DFT results

a missing Se atom near the interface between an amorphous Al2O3 overlayer and monolayer WSe2 (1.5 Å into the monolayer WSe2 from interface 2, at a site bonded to 3 W) was studied in TASK (remark: one site in one model; the same calculation in HSE06 missed its lab check), where its (0/-1) charge transition level above the VBM of monolayer WSe2 equals 1.32 eV.